Computed values

When gaseous SbH2 (name: antimony dihydride) is calculated with binary-encounter-Bethe (BEB) theory on Hartree-Fock orbitals with an ωB97M-V threshold (remark: not checked against measurements), the total electron ionization cross section at 10 eV is 0.236 Å², the total electron ionization cross section at 12 eV is 0.895 Å², the total electron ionization cross section at 15 eV is 2.09 Å², the total electron ionization cross section at 20 eV is 3.60 Å², the total electron ionization cross section at 30 eV is 5.28 Å² and the total electron ionization cross section at 50 eV is 5.99 Å².

We ran rev-vdW-DF2 on an adlayer of Me-amd on Ni/Si-terminated NiSi(111) (1.54 nm² cell, Me-amd: N,N'-dimethylacetamidinate) (remark: the surface itself rearranges; a forced packing, past saturation) and found that its surface work function at 5.2 adsorbates/nm² is 2.69 eV and its Bader net charge per adsorbed species (mean) at 5.2/nm² is -0.74 e.

We ran DFT (r2SCAN) on an O atom (bonded to 1 Ga and 3 Zn; 2.98 Å from the defect) at an O vacancy (charge 0; the missing O was bonded to 2 Ga and 1 Zn; nearest metals In at 2.1 Å, Zn at 2.1 Å, Ga at 2.2 Å, Ga at 2.9 Å and In at 3.2 Å) in InGaZnO₄ in the amorphous phase (remark: such values missed their lab check; a learned potential made the glass) and found that its C_Q (e²qQ/h) of ¹⁷O is -3.56 MHz and its EFG tensor asymmetry is 0.45.

We ran hybrid DFT (HSE06) on a P-for-N substitution (P_N) in wurtzite AlN in #186 (charge-state-specific ground-state geometry) (remark: not checked against measurements) and found that its lowest principal elastic dipole moment at charge 0 (positive sign: defect expands the lattice) is 19.6 eV, its intermediate eigenvalue of the elastic dipole tensor in charge state 0 (positive for lattice expansion) is 20.5 eV and its elastic dipole tensor, max. principal value (q = 0, > 0 for expansion) is 20.5 eV.

We ran DD-RSH-CAM on an interstitial Cl atom (Clᵢ) in Al₇BN₈ in #8 (alloy with ordered site occupancies) (remark: a lower state may be missing; the guest may have taken a host atom's site; this method missed its lab check) and found that its (3+/2+) defect level above the top of the valence band is 1.12 eV, its (3+/2+) defect level below the bottom of the conduction band is 4.80 eV, its (2+/1+) defect level above the top of the valence band is 1.97 eV, its (2+/1+) defect level below the bottom of the conduction band is 3.95 eV, its (1+/1-) defect level above the top of the valence band is 3.63 eV and its (1+/1-) defect level below the bottom of the conduction band is 2.28 eV.

When amorphous Ti3Al (melt-quenched, atoms at rest) is calculated with r2SCAN + Kubo-Greenwood on PBEsol geometries (remark: this method missed its lab check on glasses; a learned potential made the glass), the residual resistivity ρ0 is 182 μΩ·cm.

We ran r2SCAN on r2SCAN+rVV10 geometries on a C atom (in C4H12NSi; bonded to 3 H and Si; one of 2 alike) of reacted SiMe3(NMe2) (split into C4H12NSi (on Ga and N) and CH3 (on Ga)) on clean (101̄0) surface of GaN (surface coverage 1.01 nm⁻²) (remark: other products may be lower) and found that its ground-state partial charge on C from Bader analysis is -0.81 e, its net Bader charge of the core-ionized carbon atom, core-hole charge included is -1.44 e and its adsorbate Bader electron gain in the core-hole state (overstates charge transfer) is 0.18.

When an O atom (bonded to 1 In and 3 Ga; 2.50 Å from the defect) at an O vacancy holding one H (charge -1; as H on metal; the missing O was bonded to 1 In and 2 Ga; nearest metals Ga at 1.9 Å, Ga at 2.0 Å, In at 2.2 Å, In at 3.1 Å and Ga at 3.2 Å) in a-InGaO (In:Ga = 1:1) is calculated with DFT (r2SCAN) (remark: such values missed their lab check; a learned potential made the glass; it may ionize in a larger cell; metals trap two of the electrons, and in HSE06 such forms are almost never as stable as charge +1), the C_Q (e²qQ/h) of ¹⁷O is 3.42 MHz and the EFG tensor asymmetry is 0.81.